Simulation summary

Compound	Case	Functional	Remark	Result
abstraction reaction SiHCl3 + Cl → SiCl3 + HCl in the gas phase	-	ωB97X-D3(BJ)	-	newly formed Cl–H bond distance in product 2 1.28 Å; MBO of the newly formed Cl–H bond in product 2 0.99; Hirshfeld atomic charge of Cl in the second reaction product -0.13 e
clean (0001) facet of Ru	reaction Ru(tmm)(CO)3 → Ru(tmm)(CO)2* + CO* (Ru(tmm)(CO)3 = tricarbonyl(trimethylenemethane)ruthenium) at a full inhibitor layer of N,N-dimethylaniline (bound by PhNMe2 → C8H10N* + ½ H2; 1.9 per nm²), A = 1.57 nm² per cell	r2SCAN+rVV10	the inhibitors move aside, over an unknown barrier	shorter of the two Ru-C distances involved in the reaction at the transition state 2.03 Å; longer forming-or-breaking Ru-C distance at the TS 2.67 Å
solution-phase reaction HF + Sc(OH)2(OScF(OH)(H2O))(H2O) → ScF2(OH)(H2O) + Sc(OH)3(H2O) (H2O solvent)	un-ionized molecules at 1 M in pure water, without explicit solvation	DLPNO-CCSD(T)/CBS//B3LYP-D4 plus ωB97M-V/SMD solvation	checked against only a few measurements; the continuum hydrates HF too weakly	free energy of reaction ΔGr (T = 25 °C) -27.7 kJ/mol
non-crystalline Si3N4 with 4.3 surface NH2 and 4.3 surface NH per square nanometer	reaction N-H* + ZrCl4 → N-ZrCl3* + HCl, 1.16 nm² supercell, gas pressure 10 Pa	transition-state theory on rev-vdW-DF2//r2SCAN+rVV10	this method missed its lab check on sticking probabilities; an unconfirmed saddle; its edge-sharing tetrahedra may be unusually reactive; one patch of a glass that a learned potential made; the slab has a lower form; with estimated vibrations	log10(r_net / s⁻¹) per site at 150 °C, competing reactions neglected 0.4; log10(r_net / s⁻¹) per site at 250 °C, competing reactions neglected 2.8; log10(r_net / s⁻¹) per site at 350 °C, competing reactions neglected 3.9; log10(r_net / s⁻¹) per site at 450 °C, competing reactions neglected 3.8
Y-doped antipolar orthorhombic Pbca ZrO2 with 6.25% Y on the cation sites and 1.56% charge-compensating O vacancies on the O sites	zero stress, one Zr30Y2O63 special quasirandom structure (SQS)	HSE06 on r2SCAN+rVV10 geometries	not checked against measurements	total energy difference with respect to the polar Pca2_1 polymorph -2.7 meV per formula unit
hydrogenated amorphous silicon carbon nitride (SiCN:H) with 39 at.% H (model composition Si36N22C28H54)	reaction Si-H + HF → Si-F + H2 of one molecule with one Si-H bond, at one 1.5 Å bond picked for a low product, with the attacked Si bonded to 1 H, 2 N and 1 C, and the leaving H to 1 Si	PBE0-D3(BJ) on r2SCAN+rVV10 geometries	the glass is a bond-switching model	computed supercell bandgap at the Γ point prior to insertion of the molecule 5.49 eV; computed Γ-point band gap of the supercell in the pre-reaction complex 5.56 eV; computed band gap Eg at Γ for the transition structure 5.54 eV; computed Γ-point band gap of the product supercell 5.52 eV
thermal-mode ALD Mo on Mo(110) (precursor: MoBr4, co-reactant: CH3CH2OH)	doses: 10 Pa for 2 s then 100 Pa for 10 s, with 5 s purges	a mean-field microkinetic model on optB88-vdW//rev-vdW-DF2 (worse than guessing on published processes)	this model missed its lab check; no growth of Mo, with solid C favoured; that may be false, as this functional puts deposition too far uphill; not yet steady	net Mo loading per cycle at T = 400 °C 0.00 atoms/nm²
In2O3 (space group Ia-3) with 6.25% of the In atoms replaced by Si (1.9×10²¹ cm⁻³)	periodic supercell, dopant charge state q = 0, site next to 6 O, undoped r2SCAN cell parameters, site point group -3, SOC not included	r2SCAN meta-GGA	not checked against measurements; another form is close in energy, and other methods may prefer it	ΔE_VBM (doped minus undoped, host cores aligned) 0.005 eV; unfolded spectral weight of the valence band maximum 77 %; atom-projected weight of Si at the valence band edge EV 0.1 %; host-core-aligned shift of the conduction band minimum (CBM) with doping -0.121 eV; conduction-band-edge spectral weight after doping 97 %; Si character of the CBM 1.9 %
amorphous InGaO_x (In/Ga = 1/1)	O atom (bonded to 3 In and 1 Ga; 3.55 Å from the defect) at interstitial H (charge +1; as a hydroxyl; nearest metals Ga at 2.4 Å, In at 2.7 Å, In at 2.8 Å, Ga at 3.1 Å and Ga at 3.3 Å)	LAK on r2SCAN geometries	such values missed their lab check; a learned potential made the glass	C_Q (e²qQ/h) of ¹⁷O -2.31 MHz
the Σ5 (310)[001] symmetric tilt grain boundary in fcc Al	-	PBEsol + Landauer transport	the same calculation in r2SCAN missed its lab check	specific resistance 0.321 fΩ m²; electron reflection coefficient R (mean) 32.7 %; Landauer conductance per unit cross-sectional area 1.020 ×10¹⁵ S/m²
a single Rh adatom at a B step (with a triangular microfacet), with In in every second site of its edge, of Rh(111)	-	transition-state theory on RPBE with PBEsol's prefactor	the same calculation in r2SCAN+rVV10 missed its lab check on barriers; the adatom is metastable, as it's lower once it enters or rearranges the surface; the added element's arrangement is assumed	adatom jump rate per path on the terrace at 25 °C 2.2e+09 s⁻¹; adatom jump rate per path on the terrace at 100 °C 8.8e+09 s⁻¹; adatom jump rate per path on the terrace at 250 °C 4.3e+10 s⁻¹; adatom jump rate per path on the terrace at 400 °C 1e+11 s⁻¹
m-phase HfO2(001) film between TiN(111) contacts	model's 3 Hf atoms bonded to four O and one Ti in the monoclinic HfO2(001) in a stack	PBEsol on r2SCAN geometries	atoms' shifts narrowly missed their lab check; one small model of the interface; the shift's zero is unsure by a few tenths of an eV; the frozen core made Hf's shifts 21% too large in test molecules	average initial-state Hf 4f core-level shift relative to the mean binding energy 3–5.5 Å from the metal in monoclinic HfO2(001) -0.58 eV; lower end of the range of initial-state Hf 4f binding-energy shifts, relative to the line averaged over the region of monoclinic HfO2(001) lying 3 to 5.5 Å from the metal -0.90 eV; highest Hf 4f binding-energy shift in the initial-state approximation, referenced to the average 3–5.5 Å from the metal in monoclinic HfO2(001) -0.43 eV
[1-10] symmetric tilt Σ33(118) GB in body-centred cubic Nb	-	r2SCAN meta-GGA	not checked against measurements	work of separation 4.13 J m-2
Ti(CH3CH(CH3)O)3(CH3C(CH3)O) adsorbed on Al-terminated γ-TiAl(110)	-	rev-vdW-DF2	-	shortest Ti(adsorbate)–Ti(surface) bond length 2.78 Å; shortest adsorbate-to-substrate Ti–Al bond distance 2.79 Å; shortest adsorbate-to-substrate O–Al bond distance 1.87 Å; shortest adsorbate-to-substrate C–Al bond distance 2.13 Å; longest intra-adsorbate C-C bond length 1.52 Å; maximum Ti-O bond length within the adsorbate 2.08 Å
wurtzite AlN co-doped with Be (8.33% of cation sites) and Sn (8.33% of cation sites)	zero stress, one Al40Be4Sn4N48 special quasirandom structure (SQS)	HSE06 hybrid DFT	-	κ⊥ (static, perpendicular to c, fixed strain) 8.51; ε33^S (static) 10.23
fluorine-passivated wurtzite ZnO(10-10) with 11.9 fluorine atoms per nm²	reaction Zn* + 2 F* + 2 HCl(g) → Zn vacancy + ZnCl2(g) + 2 HF(g) at a top Zn atom (originally bonded to 4 F and 1 O), surface area of 1.34 nm² per cell	r2SCAN+rVV10	this method missed its lab check on which materials etch; the surface is metastable, as it has a lower form	overall energy of reaction per atom etched 1.45 eV